DFT results

Compound & Space group & Case & Theory & Remark & Result \\
\hline
ZrS2 & P-3m1 & - & PET-OMat-S+D3(BJ) (machine-learned potential) & - & volume 21.8 Å³ per atom \\
tungsten ditelluride (WTe2) & - & sheet, 2L, θ = 0°, Te-over-hollow registry & HSE06 & doubtful & ionization potential 4.96 eV \\
tin disulfide (SnS2) & - & sheet, two monolayers stacked with a 180° twist, sulfur above sulfur & PBE+D3(BJ) & - & ionization potential 6.73 eV \\
niobium disulfide (NbS2) & - & sheet, bilayer, 180° twist, S on top of Nb & rev-vdW-DF2 & - & lattice constant a 3.324 Å; mean distance to the nearest neighbour 2.477 Å; height between the outermost atoms 9.243 Å; spacing of the two layers' centres 6.106 Å \\
HgAlGaS4 & I-4 & m/n superlattice, m = 1, n = 1 & MACE-MPA-0 (machine-learned potential) & - & volume 23.6 Å³ per atom \\
ScAlB2N4 & P3m1 & m/n superlattice, m = 2, n = 2 & PET-OMAD-S (machine-learned potential) & - & volume 9.0 Å³ per atom \\
ScAlN2 & P4/mmm & - & PBEsol & - & volume 9.9 Å³ per atom \\
Sb2Se2Te & - & sheet & SCAN & doubtful: it includes the strain energy of another functional's geometry & formation energy -0.14 eV per atom \\